{"compound": "MnAgCsTe2", "space_group": "Cmme, orthorhombic", "method": "r²SCAN+rVV10 shifted to the HSE06 gap", "refractive index at 589 nm (along a)": 2.67, "refractive index at 589 nm (along b)": 2.57, "refractive index at 589 nm (along c)": 2.63}
{"compound": "CuPt4PdFe2", "space_group": "P4mm, tetragonal", "method": "r2SCAN", "site moments (Pd) [μB]": 0.15, "site moments (Cu) [μB]": 0.03}